DFT results

formula	system	theory	remark	⁶⁷Zn quadrupole coupling constant (C_Q) [MHz]
amorphous InGaZnO4	Zn atom (bonded to 5 O; to 6 O without the defect; 2.57 Å from the defect) at an O vacancy holding two H (charge +2; as one H on metal and a hydroxyl; the missing O was bonded to 1 In, 1 Ga and 1 Zn; nearest metals Ga at 1.8 Å, In at 2.4 Å, Zn at 2.5 Å, Zn at 3.0 Å and Ga at 3.6 Å)	HSE06 on r2SCAN geometries	such values missed their lab check; a learned potential made the glass	-24.4